First-principles data

r²SCAN+rVV10 run on monoclinic RbScP₂S₇ in C2, monoclinic finished: effective mass of electrons normal to the (100) plane = 0.51 mₑ, electron effective mass along b = 0.74 mₑ, electron effective mass along the c axis = 4.6 mₑ
r²SCAN+rVV10 run on monoclinic Cs₂Tl₂TeSe₂ in C2/m, monoclinic finished: electron effective mass along b = 0.31 mₑ, electron effective mass m_e* at 21° to [101] = 0.67 mₑ, electron effective mass m_e* at 7° to [101̄] = 2.1 mₑ
r²SCAN+rVV10 run on orthorhombic CsAuS in Cmcm, orthorhombic finished: electron effective mass along the c axis = 0.28 mₑ, electron effective mass along b = 0.92 mₑ, m_e* along a = 1.1 mₑ
r²SCAN+rVV10 run on orthorhombic Rb₅YO₄ in Pmmn, orthorhombic finished: m_e* along a = 0.45 mₑ, electron effective mass along b = 0.47 mₑ, electron effective mass along the c axis = 0.50 mₑ
r²SCAN+rVV10 run on rhombohedral PbIn₂Br₆ in R3, rhombohedral finished: ab-plane effective electron mass = 1.2 mₑ, electron effective mass along the c axis = 0.52 mₑ
r²SCAN run on monoclinic AuGeP in C2, monoclinic finished: effective mass of electrons at an angle of 12° to the crystallographic a axis = 0.16 mₑ, electron effective mass at 12° from the normal to the ab plane = 0.24 mₑ, electron effective mass along b = 1.1 mₑ
r²SCAN+rVV10 run on triclinic Pb₂IrBr₈ in P1̄, triclinic finished: electron effective mass at 8° from the b axis = 1.1 mₑ, effective mass of electrons at an angle of 11° to the crystallographic a axis = 6.2 mₑ, electron effective mass at 4° from the normal to the ab plane = 32 mₑ
r²SCAN run on CaBeSi2O6 in C2/c finished: electron effective mass along b = 0.52 mₑ, electron effective mass along the c axis = 0.54 mₑ, effective mass of electrons normal to the (100) plane = 0.54 mₑ